Compound, Case, Method, "Average formation energy ΔE_form per adsorbed species at 11.7 adsorbates/nm², with gaseous CH4, H2O and H2 as references [eV]"
CH3O adsorbed on Mo(321), in-plane cell area 1.11 nm², optB88-vdW//rev-vdW-DF2, -0.07